Simulation summary

clean C54 TiSi<sub>2</sub>(001) surface, C atom (bonded to O and Co, and to Si and Ti of the surface) of intact adsorbed CoCp(CO)2, coverage 0.64 per nm² / PBEsol ΔSCF on r²SCAN+rVV10 geometries (remark: its lab check passed, but had no case like this; the thin slab distorts; the surface is metastable, as it has a lower form; at best metastable, as a reacted form is lower; a bond of the surface opens) / E<sub>B</sub>(C 1s) (E<sub>F</sub> = 0, calibrated to one experimental line) 285.31 eV
clean TiN(100), reaction [C2H6N]* + Ru(C6H6)(chd) → [C2H6N]Ru(C6H6)* + chd (Ru(C6H6)(chd) = (benzene)(1,3-cyclohexadiene)ruthenium) at a full inhibitor layer of bis(dimethylamino)dimethylsilane (bound by SiMe2(NMe2)2 → SiC4H12N* + C2H6N*; 1.1 per nm²), 1.78 nm² cell / optB88-vdW//r²SCAN+rVV10 (remark: not checked against measurements; from a constrained structure, not a true saddle; the true top may be higher) / E<sub>TS</sub> relative to the separated reactants 1.71 eV
tetragonal (P42/nmc) Hf0.5Zr0.5O2 with Ca on 6.25% of the cation sites and W on 6.25% of the cation sites, stress-free, one quasi-random Hf14Zr14Ca2W2O64 cell / r²SCAN+rVV10 (remark: not checked against measurements; the tetragonal cell is distorted, and is tetragonal only on average) / VRH bulk modulus 180 GPa / shear modulus G (VRH) 59 GPa
bare molybdenum(110), benzenethiol adsorbed, 1.12 nm² cell / rev-vdW-DF2//r²SCAN+rVV10 (remark: this method missed its lab check on desorption) / energy change on adsorption of the intact molecule (negative if bound) -3.43 eV
Cu(acac)2 adsorbed on Al-terminated θ-CuAl2(001) precovered with 1.6 CH3CH(CH2)CH3 per nm², 1.83 nm² cell, acac: acetylacetonate / r²SCAN+rVV10//rev-vdW-DF2 (remark: the same calculation in rev-vdW-DF2 missed its lab check on clean surfaces; a bond is so stretched that an adsorbate may be little more than its pieces; the layer rearranges into a lower form than its reference; a pose with a barely broken bond is lower; an adsorbed state may be short-lived; it may split as it lands; it binds differently on the clean surface) / ΔE<sub>ads</sub> relative to the clean surface (positive = weaker adsorption) -0.13 eV
Mo(HF)NF<sub>3</sub>* dissociation to MoNF<sub>3</sub>* + HF* on β-Mo<sub>2</sub>N(001) (Mo/N termination) / r²SCAN+rVV10//rev-vdW-DF2 (remark: the same calculation in rev-vdW-DF2 missed its lab check) / activation energy (E<sub>a</sub>) relative to the adsorbed reactant state 0.30 eV
an O vacancy near the interface of Si4O5N2 on Si(001), 0.3 Å into the amorphous Si4O5N2 from interface 1, at a site bonded to 2 Si / HSE06 (remark: one site in one model; shallow levels aren't counted) / most stable charge state over the full Si bandgap 0.00 e
amorphous In-Ga-Zn oxide (In:Ga:Zn = 2:2:1), Ga atom (bonded to 4 O at 1.83 to 1.91 Å), defect-free, quenched sample 3 / r²SCAN with semicore states (remark: such values missed their lab check; a learned potential made the glass) / NQCC C_Q for Ga-71 -16.5 MHz
isolated neutral He–Pd atom pair, lowest electronic state found, relative to the separate atoms / scalar-relativistic Hartree-Fock (remark: not checked against measurements) / V(r = 1.3 Å) 3.811 eV / V(r = 1.4 Å) 2.454 eV / V(r = 1.5 Å) 1.621 eV / V(r = 1.6 Å) 1.107 eV / V(r = 1.8 Å) 0.578 eV / V(r = 2 Å) 0.348 eV
a free-standing (112) film of 8 cation layers cut from tetragonal (P42/nmc) HfO2, indexed on a 3.6 × 3.6 × 5.2 Å cell, with 5 H2O taken up on each face per 36 Å² cell / LDA on r²SCAN+rVV10 geometries (remark: the same calculation in r2SCAN+rVV10 missed its lab check; the film left that phase as it relaxed, and what it became depends on the search) / E<sub>ads</sub> per H<sub>2</sub>O on the clean slab (negative if exothermic) -1.715 eV
isolated slab with 6 metal-atom layers built from bulk ferroelectric Pca21 ZrO<sub>2</sub> in the (001) orientation, polar axis c, with 2 H2O taken up on each face and 1 × (H⁺ taken off on the positive face and H⁺ added on the negative face) per 27 Å² cell / r²SCAN+rVV10 (remark: not checked against measurements; sensitive to the arrangement of H; the k-mesh can miss a band edge) / χ (bulk CBM, P⁺ surface) 1.66 eV / electron affinity from the bulk CBM at the negative polar surface 1.14 eV
rearranged form of bare β-Si3N4(0001), after replacing 2 N by 3 O at 5.3 places per nm², reaction 2 N(surface) + 3/2 O2(g) → 3 O(surface) + N2(g), 1.50 nm² cell / HSE06//r²SCAN+rVV10 (remark: not checked against measurements; a rebuilt layer, which a real surface needn't reach; its edge-sharing tetrahedra may be unusually reactive; the slab may be too thin) / ΔE<sub>r</sub> averaged over coverage from 0 to this value -10.63 eV
amorphous SiOₓ with x = 1.5 (modelled as Si44O66), reaction Si-O + HF → Si-F + H-O of one molecule with one Si-O bond, at one 1.65 Å bond picked for a low product, with the attacked Si bonded to 2 O and 2 Si, and the leaving O to 2 Si at an angle of 153° to the bond, in the product / r²SCAN+rVV10 (remark: the glass is a bond-switching model) / interatomic distance from the attacked Si center to the leaving-group O 3.10 Å / separation between the Si under attack and the incoming molecule's F 1.61 Å / internuclear distance r from the transferred H to the F of the attacking molecule 3.49 Å / d(O_leaving–H_transferred) 0.97 Å
thermal ALD of TaSi2 on Si-terminated TaSi2(10-12) from TaCp(CO)4, then SiH3CH3, doses: 10 Pa for 2 s then 100 Pa for 10 s, with 5 s purges / a mean-field microkinetic model on RPBE//rev-vdW-DF2 (worse than guessing on published processes) (remark: this model missed its lab check; the model has no sink for the precursor's carbon, so any that stays limits growth; saturation is unsure, as dense layers rebuild the surface; no growth of TaSi2, with solid TaC favoured; that may be false, as this functional puts deposition too far uphill) / net growth per cycle (GPC) of Si at 100 °C 0.00 atoms/nm² / net growth per cycle (GPC) of Ta at 100 °C 0.00 atoms/nm²
F on O's site in amorphous In-Ga-Zn oxide (In:Ga:Zn = 2:3:1), at an O site originally bonded to In at 2.05 Å, In at 2.08 Å, In at 2.11 Å, Fermi level at the conduction band minimum, against ½F2 and ½O2 / DD-PBE0 (remark: a learned potential made the glass; not checked against measurements; one site in one model; the ion has left its site, so it's more like an interstitial near a neutral vacancy) / E<sub>f</sub> (q = -1) 0.03 eV
bare alpha-Al<sub>2</sub>O<sub>3</sub> (0001), C atom (in C2H5Al; bonded to 2 H, C and Al) of reacted AlEt3 (split into C2H5Al (on O) and 2 × C2H5 (on Al)), coverage 0.73 per nm² / r²SCAN on r²SCAN+rVV10 geometries (remark: other products may be lower) / net Bader charge of the carbon atom in the ground state -0.71 e / Bader charge on core-ionised C, counting the hole's positive charge -1.34 e / change in adsorbate Bader electron population from the ground state to the core-hole state (overestimates electron transfer) 0.13
aqueous acid–base equilibrium C<sub>6</sub>H<sub>10</sub>NO<sub>6</sub>⁺ ⇌ H⁺ + C<sub>6</sub>H<sub>9</sub>NO<sub>6</sub>, ligand, in any protonation state: nitrilotriacetate / PBE0-D3(BJ)/SMD//B3LYP-D4 with no outer waters and a literature proton hydration energy (remark: the same calculation in ωB97M-V/SMD missed its lab check; the method's mean absolute error on like measurements is 3.8 log units) / acid dissociation constant (pKa) at 25 °C 1.8
bare tungsten(110), reaction HBpin → C6H12BO2* + H* (by C-H scission; HBpin = pinacolborane), 1.13 nm² cell, gas at 10 Pa / transition-state theory on optB88-vdW//r²SCAN+rVV10 (remark: r2SCAN+rVV10 missed its lab check on sticking probabilities; with estimated vibrations) / log10 of the site-normalised net rate (s⁻¹) at 150 °C, parallel reactions not considered 4.3 / log10 of the site-normalised net rate (s⁻¹) at 250 °C, parallel reactions not considered 4.3 / log10 of the site-normalised net rate (s⁻¹) at 350 °C, parallel reactions not considered 4.3 / log10 of the site-normalised net rate (s⁻¹) at 450 °C, parallel reactions not considered 4.2
α-cristobalite SiO2(101) with 4.9 single silanols per nm², band of the Si-O stretch of OH bonded to Si (mixed with the motion of the slab's own bonds; bend of OH bonded to Si; the higher in wavenumber of 2 such; one mode per cell), 1.6 nm² cell / HSE06-D3(BJ) / mean length of the bonds involved in the stretch 1.626 Å
gas-phase dissociation Ti(C5Me5)(OMe)3 → Ti(OMe)3 + C5Me5 / B2GP-PLYP-D3(BJ)//ωB97X-D3(BJ) (remark: not checked against measurements) / bond dissociation energy at 0 K 3.28 eV
amorphous In-Zn-O with In:Zn = 1:5, O atom (bonded to 5 Zn at 1.98 to 2.38 Å), defect-free, quenched sample 1 / r2SCAN (remark: such values missed their lab check; a learned potential made the glass) / ¹⁷O quadrupolar coupling constant C_Q -1.97 MHz / asymmetry η<sub>Q</sub> of the quadrupole coupling tensor 0.71
a-InGaZnO (In:Ga:Zn = 2:1:2), In atom (bonded to 5 O; 2.65 Å from the defect) at an O vacancy holding two H (charge +2; as one H on metal and a hydroxyl; the missing O was bonded to 3 In and 1 Ga; nearest metals Ga at 1.8 Å, In at 2.3 Å, In at 2.5 Å, In at 2.5 Å and Ga at 3.6 Å) / HSE06 on r²SCAN geometries (remark: such values missed their lab check, which had only other elements; a learned potential made the glass) / ¹¹⁵In C_Q 315 MHz
gas-phase dissociative electron attachment e⁻ + TiEtCl3 → TiCl3⁻ + C2H5 / PBE0-D3(BJ)//ωB97X-D3(BJ) (remark: not checked against measurements) / reaction threshold energy from thermochemistry at 0 K 0.00 eV
In–P bond oxidation in In(OH)<sub>2</sub>(H<sub>2</sub>O)-PH<sub>2</sub> (InP cluster model) by aqueous Cl<sub>2</sub>, 3 further explicit waters, etchant at 1 mol/L, multistep oxidation / PBE0-D3(BJ)/SMD//B3LYP-D4 (remark: this method missed its lab check; in ωB97M-V/SMD it lies below a neighboring minimum, so is no barrier from that side; includes the metal's uptake of water; the metal may hold too few waters) / Gibbs energy of the first transition state relative to the separated reactants (P-Cl forms and Cl-Cl breaks, 25 °C) 0.4 kJ/mol